Computed values

amorphous SiO₂ with 4.1 OH/nm², band of the N-C stretch of CH2 bonded to C and N (mixed with the rock of CH3 bonded to C; C-C stretch of CH3 bonded to C; the lower in wavenumber of 2 such; one mode per cell) at the reacting site before the step (O)2Hf(NEtMe)2* + H2O → (O)2Hf(NEtMe)(OH)* + HNEtMe (earlier: Hf(NEtMe)4 binds at O-H and loses NEtMe as HNEtMe, then the grafted group loses NEtMe as HNEtMe to another O-H), cell area 1.5 nm² | GGA-PBEsol (remark: such values missed their lab check in r2SCAN+rVV10; one small patch, and a learned potential made the glass) | harmonic frequency 866 1/cm
monoclinic HfO₂ (P2₁/c), phosphorus interstitial, 1E20 defects/cm3, charge +3 each, free-carrier scattering off, lattice constants a < b < c | r2SCAN + T-matrix and Boltzmann transport (remark: this method missed its lab check on dopants that give free carriers; the defect's scattering is probably a little low; the host's anharmonic force constants fit less well than usual) | a-axis phonon thermal conductivity at 300 K 9.92 W/m·K | lattice contribution to the thermal conductivity along [010] at 300 K 10.7 W/m·K | lattice thermal conductivity κL along c* at 300 K 8.52 W/m·K